DFT results

Crystal & Case & Method & Remark & Difference of the Hf 4f binding energy from that of gaseous HfF4 (the solid's counted from the Fermi level, and the gas's from the vacuum level) [eV] \\
\hline
m-phase HfO2(010) film between TiN(001) contacts with 3.7 added oxygen atoms per square nanometer & Hf atom (bonded to 1 N at 1.99 Å and 5 O at 2.04 to 2.36 Å; bonded to the added N; 3.0 Å into the monoclinic HfO2(010) from the electrode's outer plane) at interstitial N (1.7 Å into the monoclinic HfO2(010) from the electrode's outer plane) in a stack & LAK ΔSCF on r2SCAN geometries & atoms' shifts narrowly missed their lab check; one small model of the interface; includes a wider rearrangement of the stack; the oxide's binding energies are probably too high & -9.06 \\